Calculations on Rh5InAl4 (space group P4/mmm) with DFT (r2SCAN) yield a density of states within about 0.2 eV of the Fermi energy of 0.263 states/eV per atom, a Hill-averaged shear modulus G_H of 101.0 GPa, a Hill-averaged Young's modulus of 259.4 GPa, a stiffness matrix element C11 of 356.2 GPa, a stiffness matrix element C12 of 108.8 GPa and a stiffness matrix element C13 of 146.1 GPa.
With hybrid DFT (HSE06), we obtain for PdInSn4 (space group P4/mmm) a density of states within about 0.2 eV of the Fermi energy of 0.339 states/eV per atom, a stiffness matrix element C11 of 81.38 GPa, a stiffness matrix element C12 of 57.31 GPa, a stiffness matrix element C13 of 46.04 GPa, a stiffness matrix element C33 of 88.40 GPa and a stiffness matrix element C44 of -15.53 GPa.
With DFT (LDA), we obtain for Yb2AgAuIn4 (space group Amm2) (-1.5% [010] uniaxial strain) (remark: doubtful) a density of states within about 0.2 eV of the Fermi energy of 0.338 states/eV per atom.
With hybrid DFT (HSE06), we obtain for CoCu5 (space group P2/m) a density of states within about 0.2 eV of the Fermi energy of 0.248 states/eV per atom, a spin polarization ratio near the Fermi energy of -17.40 % and a highest spin moment of any atom of 2.260 Bohr magnetons.
Calculations on LaMnTiSn2 (space group I-4m2) with DFT-PBEsol (remark: doubtful) yield a density of states within about 0.2 eV of the Fermi energy of 0.806 states/eV per atom, a spin polarization ratio near the Fermi energy of -26.55 %, a highest spin moment of any atom of 3.017 Bohr magnetons, a magnetocrystalline anisotropy energy (MAE, easy axis positive) of 0.090 meV/atom, a magnetocrystalline anisotropy energy density (positive for an easy axis) of 0.633 MJ/m³ and an orbital part of the moment on the most strongly magnetic element of 0.027 Bohr magnetons.
Calculations on PbSnZnSe3 (space group I4mm) (4 GPa) with DFT-PBEsol (remark: doubtful: the average over energy may be far from the value at the Fermi level itself, and can even change the other way) yield a density of states within about 0.2 eV of the Fermi energy of 0.151 states/eV per atom.
With SOGGA, we obtain for mitrofanovite Pt3Te4 (2 GPa) a density of states within about 0.2 eV of the Fermi energy of 0.310 states/eV per atom.
Calculations on BaAg2Pd (space group Cmcm) (-1.6% biaxial strain in the (100) plane) with DFT-PBEsol yield a density of states within about 0.2 eV of the Fermi energy of 0.380 states/eV per atom, a strain energy of 2.238 meV/atom and a mean biaxial stress (tension positive) of -0.781 GPa.
With vdW-DF2, we obtain for Ni3S4 (space group R-3m) a density of states within about 0.2 eV of the Fermi energy of 0.525 states/eV per atom.
Calculations on Y2Ir6B (space group Fm-3m) (+2% biaxial strain in the (001) plane) with DFT (LDA) yield a density of states within about 0.2 eV of the Fermi energy of 0.487 states/eV per atom.
With SCAN+rVV10, we obtain for W2AuAl (space group I4/mmm) a density of states within about 0.2 eV of the Fermi energy of 0.552 states/eV per atom and an average band velocity magnitude at E_F of 4.784 10⁵ m/s.
With MS1, we obtain for CuCdGe2As4 (space group I-4) ((001) biaxial strain, ε = +1.2%) (remark: doubtful: the average over energy may be far from the value at the Fermi level itself, and can even change the other way) a density of states within about 0.2 eV of the Fermi energy of 0.471 states/eV per atom.
With r2SCAN+SOC, we obtain for TiCu2Al (space group P4/mmm) a density of states within about 0.2 eV of the Fermi energy of 0.486 states/eV per atom, a highest spin moment of any atom of 0.688 Bohr magnetons and a maximum absolute m_orb over all atomic sites of 0.009 Bohr magnetons.
Calculations on CaLaPd2As2 (space group P-3m1) with WC yield a density of states within about 0.2 eV of the Fermi energy of 0.311 states/eV per atom.
With SOGGA, we obtain for Nb3Ni4 (space group I4/mmm) ((110) biaxial strain, ε = +0.75%) a density of states within about 0.2 eV of the Fermi energy of 0.693 states/eV per atom.
With LDA+U, we obtain for La2Y2Ge2O (space group I4/mmm) a density of states within about 0.2 eV of the Fermi energy of 0.998 states/eV per atom.